Computed values

| Formula | Symmetry | Theory | Shear modulus [GPa] | Young's modulus [GPa] |
|---|---|---|---|---|
| NaAl2PS6 | I4/mcm | r²SCAN | 11 | 29 |
| imiterite (Ag2HgS2) | P21/c, no. 14 | r²SCAN | 13 | 37 |
| NaOH | P21/c, no. 14 | r²SCAN+rVV10 | 21 | 54 |
| half-Heusler ScNiSb | F-43m, no. 216 | r²SCAN | 74.3 | 183 |